[MACE-MPA-0 (machine-learned potential)] YScGa₂O₆ (#146): ΔHf = -2.76 eV per atom
[PBEsol] cadmium thiochromite thiospinel, spins ferromagnetic: ΔHf = -0.72 eV per atom
[MACE-MPA-0 (machine-learned potential)] YGe₂TaO₈ (#119): ΔHf = -2.52 eV per atom
[PET-OMat-S (machine-learned potential)] CuZr (#8): ΔHf = -0.14 eV per atom
[SevenNet-l3i5 (machine-learned potential)] CaLaAlO₄ (#107): ΔHf = -3.19 eV per atom
[SevenNet-0 (machine-learned potential)] MnFePt₆ (#123): ΔHf = -0.22 eV per atom
[PBE] In2GaAlO6 (R3) (remark: doubtful: it includes the strain energy of another functional's geometry): ΔHf = -1.91 eV per atom
[TPSS] WMoS₃O (#74) (remark: doubtful: it includes the strain energy of another functional's geometry): ΔHf = -0.59 eV per atom